We ran transition-state theory on HSE06-D3(BJ)//r²SCAN+rVV10 on the reaction HfCl4 → HfCl3* + Cl* at a full inhibitor layer of CF3C2H4SH (bound by CF3C2H4SH + OH* → C3H4SF3* + H2O; 3.3 per nm²) on amorphous HfO2 with 6.7 OH/nm² (at a gas pressure of 10 Pa, in a 1.19 nm² simulation cell) (remark: not checked against measurements; from a constrained structure, not a true saddle; one patch of a glass that a learned potential made; the top may be a constrained point on the way into the layer; with estimated vibrations) and found that its decadic logarithm of the rate coefficient in s⁻¹ for reaction out of the adsorbed state at 250 °C is 6.3.

We ran transition-state theory on r²SCAN+rVV10 on tricarbonyl(cycloheptatriene)molybdenum adsorbed on a full inhibitor layer of pyridine (bound by pyridine → C5H4N* + ½ H2; 4.5 per nm²), less one molecule per cell, on TiN(100) (clean surface) (at a gas pressure of 10 Pa, in a 1.78 nm² simulation cell) (remark: not checked against measurements; its electronic state is in doubt; with estimated vibrations) and found that its log10(θ) at adsorption-desorption equilibrium for the intact molecule, 250 °C, reactions ignored is -8.9.

When the reaction HfCp(OMe)3 → C8H13HfO3* + H* (by C-H scission; HfCp(OMe)3 = (cyclopentadienyl)trimethoxohafnium) at a full inhibitor layer of aniline (bound by aniline → C6H6N* + ½ H2; 2.7 per nm²) on W(110) (clean surface) (at a gas pressure of 10 Pa, in a 1.48 nm² simulation cell) is calculated with transition-state theory on rev-vdW-DF2//r²SCAN+rVV10 (remark: not checked against measurements; assumes that the H is carried off; with estimated vibrations), the base-10 logarithm of the per-site net rate in s⁻¹ at 150 °C, assuming no competing reactions is -10.5, the base-10 logarithm of the per-site net rate in s⁻¹ at 250 °C, assuming no competing reactions is -10.0 and the base-10 logarithm of the per-site net rate in s⁻¹ at 350 °C, assuming no competing reactions is -9.5.

When the reaction Mo(CO)3(cht·H)* + H2 → Mo(CO)2(cht·H)(H2)* + CO on methylated amorphous SiO2 (a model of SiOCH), with 2.8 Si-CH3 and 1.4 OH per nm², carrying the product of O-H* + Mo(cht)(CO)3 → O-Mo(CO)3(cht·H)* (1.45 nm² cell) is calculated with optB88-vdW//r²SCAN+rVV10 (remark: not checked against measurements; one patch of a glass that a learned potential made; the precursor's own reaction is doubtful; the slab may have a lower form), the final-state energy with products adsorbed, relative to reactants at infinite separation is 0.76 eV, the energy of the separated products relative to the separated reactants is 1.07 eV and the energy of desorption of the volatile product is 0.30 eV.

We ran transition-state theory on rev-vdW-DF2//r²SCAN+rVV10 on the reaction Si(NCO)4 → Si(NCO)3* + NCO* on Ru(0001) (clean surface) (at a gas pressure of 10 Pa, in a 1.01 nm² simulation cell) (remark: this method missed its lab check on sticking probabilities; a lower path may exist) and found that its Arrhenius activation energy for reaction from the adsorbed state (250 °C) is 0.91 eV, its decadic logarithm of the rate coefficient in s⁻¹ for reaction out of the adsorbed state at 250 °C is 4.4, its decadic logarithm of the reverse reaction rate constant, k in s⁻¹, at 250 °C is 5.4 and its log10 of the site-normalized forward reaction rate in s⁻¹ at 250 °C, treating the reaction as irreversible is 4.0.

When the reaction Ru(EtCp)* + H2 → RuH* + EtCpH on β-Si3N4(0001) with 6.0 OH and 6.0 NH per nm², carrying the product of O-H* + Ru(EtCp)(dmpd) → O-Ru(EtCp)* + Hdmpd (1.50 nm² cell, gas at 10 Pa) is calculated with transition-state theory on optB88-vdW//r²SCAN+rVV10 (remark: not checked against measurements; a lower path may exist; includes a rearrangement of the surface; the reference surface relaxed to a lower form; the slab has a lower form; with estimated vibrations), the decadic logarithm of the rate coefficient in s⁻¹ for reaction out of the adsorbed state at 250 °C is -1.2.

We ran optB88-vdW//r²SCAN+rVV10 on tetrakis(dimethylamido)hafnium adsorbed on a full inhibitor layer of butanoic acid (bound by nPrCOOH → C4H7O2* + ½ H2; 6.1 per nm²), less one molecule per cell, on Cu(111) (clean surface) (cell footprint 1.48 nm²) (remark: not checked against measurements) and found that its molecular E_ads, negative for exothermic adsorption is -0.80 eV.

We ran r²SCAN+rVV10 on the reaction [C4H9S]* + Ru(tmm)(CO)3 → [C4H9S]Ru(tmm)(CO)2* + CO (Ru(tmm)(CO)3 = tricarbonyl(trimethylenemethane)ruthenium) at a full inhibitor layer of butanethiol (bound by BuSH → C4H9S* + ½ H2; 5.0 per nm²), less one molecule per cell, on Mo(110), with half a layer of O in threefold hollows (2×1) (1.82 nm² cell) (remark: an unconfirmed saddle; the reference layer relaxed to a lower form) and found that its r‡(Ru–S) for the reacting atoms is 3.06 Å and its r‡(Ru–C) for the reacting atoms is 2.69 Å.

We ran transition-state theory on rev-vdW-DF2//r²SCAN+rVV10 on the reaction [C6H5N]H* + Hf(NMe2)4 → [C6H5N]Hf(NMe2)3* + HNMe2 (Hf(NMe2)4 = tetrakis(dimethylamido)hafnium) at a full inhibitor layer of aniline (bound by aniline + OH* → C6H6N* + H2O; 3.3 per nm²) on hexagonal-phase La2O3(0001) hydroxylated to 10.0 OH groups/nm² (at a gas pressure of 10 Pa, in a 1.20 nm² simulation cell) (remark: not checked against measurements; a higher saddle may lie on the way; an unconfirmed saddle; other bonds change too; the slab has a lower form; the surface has many forms, and lower ones may exist; the true top may be higher; with estimated vibrations) and found that its base-10 logarithm of the per-site net rate in s⁻¹ at 150 °C, assuming no competing reactions is -20.6, its base-10 logarithm of the per-site net rate in s⁻¹ at 250 °C, assuming no competing reactions is -18.0 and its base-10 logarithm of the per-site net rate in s⁻¹ at 350 °C, assuming no competing reactions is -16.2.